Computed values

Within DFT-r2SCAN, Ni<sub>6</sub>Ag<sub>3</sub>Zn<sub>2</sub>In<sub>13</sub> in P3m1 is found to have an energy above competing phases of 36 meV/atom.
Within DFT-r2SCAN, BiSbO<sub>3</sub> in P2<sub>1</sub>2<sub>1</sub>2 (remark: with spin-orbit coupling) is found to have an energy above competing phases of 48 meV/atom.